r²SCAN gives the In_Ge–V_Ge complex in diamond-cubic Ge (Fd3̄m) (at the experimental lattice parameters, charge state -3) a mean QTAIM charge q(Ge) of 6 atoms 2.8 Å from the centre of the defect of -0.09 e, a mean QTAIM charge q(Ge) of 5 atoms 4.2 Å from the centre of the defect of -0.03 e and a mean QTAIM charge q(Ge) of 6 atoms 4.9 Å from the centre of the defect of -0.01 e.